Q: What does DFT (r2SCAN) give for a neutral Lu vacancy in LuH2O2Cl (P21/m) (24-atom cell)?
A: The net spin moment of the cell is 3 μB and the largest spin moment on one atom is 1.037 μB.

Task: estimate the rVV10 result for a Cd-on-Ga substitution in hexagonal GaYO3 (P63cm, #185) (1 of 6 replaced).
Answer: net spin moment of the cell 1.001 μB and largest spin moment on one atom 0.147 μB

Q: What does WC give for a Mg-on-Ag substitution (5-fold site) in triclinic Cr2Ag2O7 (P-1, #2) (1 of 8 replaced)?
A: The net spin moment of the cell is 1 μB and the largest spin moment on one atom is 0.576 μB.

Task: estimate the BEEF-vdW result for Mg substituting for Al in Mn2CoAl (F-43m) (1 in 8) (remark: doubtful: the moment doesn't fit the electron count, so bands are partly filled on this k-mesh).
Answer: net spin moment of the cell 59.15 μB and largest spin moment on one atom 3.292 μB

Task: estimate the r2SCAN+rVV10 result for triclinic ReSi5N8 (P1, #1) (two solute atoms far from each other).
Answer: net spin moment of the cell 2 μB and largest spin moment on one atom 0.489 μB

Q: What does DFT (r2SCAN) give for an Al-on-Ni substitution (4-fold site) in hexagonal Mo3Ni2O8 (P63mc, #186) (1 of 4 replaced) (remark: doubtful: the moment doesn't fit the electron count, so bands are partly filled on this k-mesh)?
A: The net spin moment of the cell is 6.579 μB and the largest spin moment on one atom is 1.667 μB.

Q: What does DFT (PBEsol) give for a Ti-on-Sr substitution (10-fold site) in palmierite-type V2Sr3O8 (1 of 6 replaced)?
A: The net spin moment of the cell is 2 μB and the largest spin moment on one atom is 0.868 μB.

Q: What does DFT (PBEsol) give for a Bi-on-Mg substitution in orthorhombic MgLi2Br4 (Cmmm, #65) (1 of 8 replaced)?
A: The net spin moment of the cell is 1 μB.

Task: estimate the DFT (PBEsol) result for a C-on-N substitution (next to 6 Sc) in cubic ordered Sc0.75In0.25N (Pm-3m, #221) (with 6.25% carbon) (remark: doubtful: the moment doesn't fit the electron count, so bands are partly filled on this k-mesh).
Answer: net spin moment of the cell 0.544 μB and largest spin moment on one atom 0.059 μB

Task: estimate the DFT (r2SCAN) result for a Cd-on-Cu substitution in tetragonal CuK4CsO2Se (P4/mmm, #123) (1 of 4 replaced).
Answer: net spin moment of the cell 1 μB and largest spin moment on one atom 0.094 μB

Q: What does DD-RSH-CAM give for a neutral H interstitial in YCuSe2 (P3m1) (36-atom cell)?
A: The net spin moment of the cell is 1 μB and the largest spin moment on one atom is 0.535 μB.

Task: estimate the DFT (PBEsol) result for N substituting for O (site 1 of 6) in Zr3HfO8 (Pmm2) (6.25% N).
Answer: net spin moment of the cell 0.999 μB and largest spin moment on one atom 0.499 μB

Task: estimate the r2SCAN+D3(BJ) result for a Ti-on-Ga substitution in β-GaSe (P63/mmc, #194) (1 of 16 replaced).
Answer: net spin moment of the cell 1 μB and largest spin moment on one atom 0.787 μB

Q: What does mBEEF give for Ca substituting for In in In2Ge2O7 (Fd-3m) (1 in 8)?
A: The net spin moment of the cell is 1 μB and the largest spin moment on one atom is 0.072 μB.

Q: What does DFT (PBEsol) give for an In-on-Sn substitution in tetragonal SnCs2Cl3Br (I4mm, #107) (1 of 5 replaced) (remark: doubtful)?
A: The net spin moment of the cell is 0.101 μB and the largest spin moment on one atom is 0.030 μB.

Q: What does vdW-DF give for Bi substituting for Mn in MnZn2WO6 (R3) (1 in 4) (remark: not the ground state)?
A: The net spin moment of the cell is 14.04 μB and the largest spin moment on one atom is 4.425 μB.

Q: What does r2SCAN+D3(BJ) give for a H-on-O substitution (4-fold site) in wolframite-type VInO4 (1 of 32 replaced)?
A: The net spin moment of the cell is 1 μB and the largest spin moment on one atom is 0.744 μB.

Task: estimate the BEEF-vdW result for As substituting for Te in Ag2In2S3Te (C2) (20% As).
Answer: net spin moment of the cell 0.989 μB and largest spin moment on one atom 0.234 μB

Task: estimate the DFT (r2SCAN) result for an Ag-on-Cu substitution in tetragonal Cu2SrB2O6 (I4/mcm, #140) (1 of 8 replaced) (remark: not the ground state).
Answer: net spin moment of the cell 6 μB and largest spin moment on one atom 0.670 μB

Q: What does DFT (PBEsol) give for Sb substituting for Po in La2S2Po (P-3m1) (1 in 6) (remark: doubtful)?
A: The net spin moment of the cell is 0.433 μB and the largest spin moment on one atom is 0.087 μB.

Q: What does rev-vdW-DF2 give for a neutral H vacancy defect in rhombohedral YHBrI (R3m, #160) (supercell of 28 atoms)?
A: The net spin moment of the cell is 0.999 μB and the largest spin moment on one atom is 0.172 μB.

Q: What does r2SCAN+rVV10 give for a Bi-on-Ge substitution in monoclinic TiCaGeO5 (C2/c, #15) (1 of 4 replaced)?
A: The net spin moment of the cell is 1 μB and the largest spin moment on one atom is 0.273 μB.

Task: estimate the DFT (PBEsol) result for a P-on-Sn substitution in cubic SnCa2 (1 of 8 replaced) (remark: doubtful: the moment doesn't fit the electron count, so bands are partly filled on this k-mesh).
Answer: net spin moment of the cell 0.745 μB and largest spin moment on one atom 0.020 μB

Q: What does rVV10 give for a Pb-on-Ge substitution in orthorhombic CuGeO3 (Pmma, #51) (1 of 8 replaced) (remark: not the ground state; doubtful: the moment doesn't fit the electron count, so bands are partly filled on this k-mesh)?
A: The net spin moment of the cell is 7.743 μB and the largest spin moment on one atom is 0.630 μB.